Computed values

glassy InGaZnO₄, O atom (bonded to 1 In, 2 Ga and 1 Zn; 3.63 Å from the defect) at interstitial H (charge -1; as a hydroxyl; nearest metals Zn at 2.4 Å, Ga at 2.7 Å, In at 2.8 Å, In at 2.9 Å and Zn at 3.3 Å)
functional: DFT (r2SCAN)
remark: such values missed their lab check; a learned potential made the glass; metals trap two of the electrons, and in HSE06 such forms are almost never as stable as charge +1; includes a lasting rearrangement of the glass
quadrupole coupling C_Q of ¹⁷O: 2.44 MHz
field-gradient asymmetry η: 0.60